Simulation summary

| formula | space group | case | theory | energy relative to the unstrained cell [meV/atom] | mean in-plane stress, positive in tension [GPa] |
|---|---|---|---|---|---|
| BaGe$_7$P$_{12}$ | R$\bar{3}$ | under biaxial strain of +1% in the (0001) plane | MACE-MPA-0 (machine-learned potential) | 1.409 | 1.011 |